Calculated properties

| Crystal | Symmetry | Theory | Remark | ΔH_mix relative to YAl3 (Pm-3m) and YIn3 (Pm-3m) [meV/atom] |
|---|---|---|---|---|
| YAlIn2 | P4/mmm | optB88-vdW | doubtful: it includes the strain energy of another functional's geometry | 44.07 |